Q: What does r²SCAN-L give for neutral W on the Mo site (14-fold site) in ordered W0.5Mo0.5 (R3, rhombohedral) (simulation box of 32 atoms)?
A: The density of states within about 0.4 eV of the Fermi level is 0.526 states/eV per atom.

Task: estimate the r²SCAN+D4 result for Bi on the Te site (next to 6 Li and 3 Na) in NaLiTe (P-62m, hexagonal) (5.56% Bi doping).
Answer: net spin moment of the cell 1 μB and largest spin moment on one atom 0.331 μB

Task: estimate the DFT (PBEsol) result for FePd9Ag2 (P4/mmm, tetragonal).
Answer: density of states within about 0.4 eV of the Fermi level 0.961 states/eV per atom, spin polarisation near the Fermi level -19.05 % and largest spin moment on one atom 3.318 μB

Task: estimate the DFT (PBEsol) result for Na2LiCoH6 (Fm-3m, cubic).
Answer: volume 8.5 Å³ per atom

Task: estimate the DFT (r2SCAN) result for P on the Pb site (site 1 of 2) in Pb3O4 (Pbam, orthorhombic) (1/12 substitution) (remark: doubtful).
Answer: lattice constant a 6.909 Å

Task: estimate the DFT (PBEsol) result for neutral interstitial Si in Sc3Si5 (P31m, trigonal) (simulation box of 24 atoms) (remark: doubtful: the average over energy may be far from the value at the Fermi level itself, and can even change the other way).
Answer: density of states within about 0.4 eV of the Fermi level 0.401 states/eV per atom

Task: estimate the PET-OMAD-S (machine-learned potential) result for Al2Ga4P5As (P1, triclinic).
Answer: bulk modulus 77 GPa

Task: estimate the BEEF-vdW result for ordered TaW0.8Mo0.2 (P4/mmm, tetragonal).
Answer: density of states within about 0.2 eV of the Fermi level 0.718 states/eV per atom

Task: estimate the rVV10 result for a sheet of Sb3AsSe6 (P21/m) (2 layers).
Answer: electron affinity 4.63 eV

Q: What does WC give for the Mn2AuC(11-20) surface (R-3m, rhombohedral) (film 8.6 angstroms in thickness) (remark: doubtful: it includes the strain energy of another functional's geometry)?
A: The surface energy is 2.37 J/m².

Q: What does mBEEF give for Mn2As (F-43m)?
A: The density of states within about 0.2 eV of the Fermi level is 0.789 states/eV per atom, the mean Fermi velocity is 2.689 10⁵ m/s, the spin polarisation near the Fermi level is -13.92 % and the largest spin moment on one atom is 2.753 μB.
Experimentally, Mn2As (Cu2Sb (C38) type, P4/nmm) has an ordered moment of 3.7 μB (for Mn, 298 K, A site, neutron diffraction).

Q: What does DFT (LDA) give for Sn2TiTe2Se4 (C2/m) (remark: doubtful: it includes the strain energy of another functional's geometry)?
A: The formation energy is -0.46 eV per atom.

Q: What does DFT (PBEsol) give for In2Cu2BiSb (P-4m2)?
A: The computed band gap is 0.00 eV.

Task: estimate the mBEEF result for TaS2 (R-3m).
Answer: density of states within about 0.4 eV of the Fermi level 0.451 states/eV per atom

Task: estimate the r²SCAN+D3(BJ)-ATM result for the HfZr2(10-10) surface (P6/mmm, hexagonal) (film 17.1 angstroms in thickness).
Answer: work function 3.19 eV

Q: What does vdW-DF2 give for the HfNi2Si2(100) surface (P4/nmm, tetragonal) (film 5.5 angstroms in thickness)?
A: The density of states within about 0.2 eV of the Fermi level is 0.649 states/eV per atom.

Task: estimate the PET-OMat-S (machine-learned potential) result for ZnIn2Se2S2 (Cmm2, orthorhombic).
Answer: formation energy -0.62 eV per atom

Task: estimate the HSE03 result for Ca2MgZn4Al3 (C222, orthorhombic).
Answer: density of states within about 0.4 eV of the Fermi level 0.373 states/eV per atom

Task: estimate the DFT (r2SCAN) result for the Ag4Al(101) surface (I4/m, tetragonal) (film 10.2 angstroms in thickness).
Answer: mean distance to the nearest neighbour 2.769 Å, distance between the film's outermost nuclei 9.279 Å and shortest distance between two atoms 2.738 Å

Q: What does r²SCAN+SOC give for Ta substituting for Mo (8-fold site) in Nb4Mo3Ru7 (P2/m) (1 in 6)?
A: The substitution energy is -1.30 eV.

Q: What does HSEsol give for Rh2PtIn (P4/mmm)?
A: The density of states within about 0.4 eV of the Fermi level is 0.527 states/eV per atom.

Q: What does DFT (r2SCAN) give for a neutral Nb monovacancy in Ba3YNb2O9 (P-3m1, trigonal) (simulation box of 30 atoms)?
A: The density of states within about 0.4 eV of the Fermi level is 0.705 states/eV per atom.

Task: estimate the hybrid DFT (HSE06) result for Ag on the Hg site in EuHgSnS4 (Ama2, orthorhombic) (1/4 substitution).
Answer: density of states within about 0.4 eV of the Fermi level 0.215 states/eV per atom, spin polarisation near the Fermi level 92.27 %, net spin moment of the cell 27 μB and largest spin moment on one atom 6.770 μB

Task: estimate the r²SCAN+SOC result for neutral Ir on the Si site in TaIrSi (Pnma, orthorhombic) (simulation box of 24 atoms).
Answer: density of states within about 0.4 eV of the Fermi level 0.366 states/eV per atom